In9GaSn2 (P4/mmm) by HSE06 → density of states within about 0.4 eV of the Fermi energy 0.433 states/eV per atom
MgPb2SSe2 (Imm2) by HSE06 → volume 25.5 Å³/atom
Fe3PtNi2 (Pmma), (1 0 0)-oriented surface, 7.3 Å thick by BEEF-vdW → workfunction 4.92 eV
OsAl (Pm-3m), (1 1 0)-oriented surface, 12.7 Å thick by r2SCAN → surface energy 2.71 J/m^2
Ti3ZnN (P6_3/mmc), H_i (q = 0), 30-site supercell by optPBE-vdW → density of states within about 0.4 eV of the Fermi energy 0.480 states/eV per atom
Cs2Ti2TeSe3 (P1) by HSE06 → total magnetic moment per atom 0.25 Bohr magnetons per atom
SrMg2Sn2 (P4/nmm) by HISS → density of states within about 0.4 eV of the Fermi energy 0.180 states/eV per atom
AgBi3S5 (C2/m), Cd substituting for Bi (site 1 of 3), 1 in 18 by revTPSS (remark: doubtful: it includes the strain energy of another functional's geometry) → substitution energy 0.05 eV
Zr2Ni4GaSb (C2/m) by r2SCAN → volume 15.1 Å³/atom
Rh3Zn (I4/mmm), In_Zn, 1 in every 8 substituted by HSE06 → density of states within about 0.4 eV of the Fermi energy 0.508 states/eV per atom
CrPt4 (I4/m) by vdW-DF2 → density of states within about 0.4 eV of the Fermi energy 1.335 states/eV per atom, DOS spin polarization near EF 27.57 %, maximum local spin moment 2.770 Bohr magnetons
Ni3PdCu (Cmcm) by EAM (force field) → Hill shear modulus 58.46 GPa, Hill Young's modulus EH 154.0 GPa, highest phonon frequency at q = 0 for the cell used in the calculation 280.3 1/cm, mixing enthalpy with respect to I4/mmm Pd4Cu and I4/mmm Ni4Cu 43.83 meV/atom, Poisson's ratio νH in the Hill approximation 0.317, longitudinal sound velocity vl (polycrystalline) 4.772 km s⁻¹
Sr2Ni4GeSi (P-3m1), (10-10)-oriented surface, 10.5 Å thick by PBEsol → workfunction 3.41 eV
YPd5Sn (P4/mmm) by PET-OMAD-S (machine-learned potential) → Hill shear modulus 48.05 GPa, Hill Young's modulus EH 128.8 GPa, C11 179.5 GPa, C12 110.3 GPa, C13 114.3 GPa, C33 175.6 GPa
Mg4IrRhGe2 (P-6m2), (11-20)-oriented surface, 10.7 Å thick by mTASK → density of states within about 0.2 eV of the Fermi energy 0.362 states/eV per atom
Li2TiO3 (C2/c), (010) surface, 4.3 Å film by PBEsol → ionization potential 6.09 eV